First-principles data

According to DFT (r2SCAN), intermetallic MoNi3Zn2 (space group P4/mmm, tetragonal) has an abs(CQ) for Zn of 3.30 MHz and a Zn NQR frequency ν_NQR (highest line) of 0.990 MHz. At the DFT (r2SCAN) level, intermetallic LiBaIn (space group I4/mmm, tetragonal) shows an abs(CQ) for Ba of 22.8 MHz, a Ba NQR frequency ν_NQR (highest line) of 11.4 MHz, an EFG Vzz (In) of -3.33 ×10²¹ V/m², an asymmetry parameter η of the In EFG tensor of 0.00, an abs(CQ) for In of 62.2 MHz and an In NQR frequency ν_NQR (highest line) of 10.4 MHz. According to DFT (r2SCAN), LiCoPtS4 (space group Imma) has an abs(CQ) for Co of 24.6 MHz and a Co NQR frequency ν_NQR (highest line) of 5.06 MHz. At the r2SCAN+rVV10 level, C8H8Br2CoN4 (space group I4_122, tetragonal) shows an abs(CQ) for N of 3.38 MHz, a N NQR frequency ν_NQR (highest line) of 2.71 MHz, an EFG Vzz (Br) of 14.4 ×10²¹ V/m², an asymmetry parameter η of the Br EFG tensor of 0.20, an abs(CQ) for Br of 108 MHz and a Br NQR frequency ν_NQR (highest line) of 54.2 MHz.